DFT results

PBE run on (100)-oriented Rh5Ru surface (No. 12), film thickness 11.3 Å finished: work function = 4.93 eV
r²SCAN+rVV10 run on (100)-oriented Nb3B2 surface (No. 127), film thickness 6.2 Å finished: work function = 3.95 eV [lab value: Nb3B2 (P4/mbm): work function = 3.37 eV (298 K)]
LDA run on CoNiGe2 (Pmc21), (010) surface, 17.9 Å film finished: work function = 4.50 eV
PBEsol run on (110)-oriented NiPtCoFe surface (No. 25), film thickness 6.3 Å finished: work function = 5.24 eV
PBE run on VHfS4, nanosheet finished: work function = 5.88 eV
r2SCAN run on FeSb2 (Pnnm), (010) surface, 9.6 Å film (remark: doubtful) finished: work function = 4.81 eV
PBEsol run on AgAu5, (110)-oriented film, ~8 Å thick ({210} of the parent cubic lattice), outermost Au replaced by Ni finished: work function = 4.78 eV
PBEsol run on (010)-oriented CrF2 surface (No. 14), film thickness 11.6 Å finished: work function = 4.29 eV
PBE+D4 run on (001)-oriented rock-salt LaSe surface, film thickness 15.3 Å finished: work function = 2.55 eV
PBEsol run on (001)-oriented rutile VO2 surface, film thickness 4.2 Å finished: work function = 4.78 eV [lab value: VO2 (P21/c): work function = 4.81 eV]
rev-vdW-DF2 run on AgIn, (100) film, about 7 Å thick (on the ordered crystal's own axes) finished: work function = 4.29 eV
LDA run on TiMoN (I-4m2), (100) surface, 8.5 Å film finished: work function = 4.08 eV